Simulation summary

| crystal | space group | system | functional | electron effective mass [electron masses] |
|---|---|---|---|---|
| GeSi5N8 | Pm | -3% equibiaxial strain in (010) | DFT-PBEsol | 0.50 |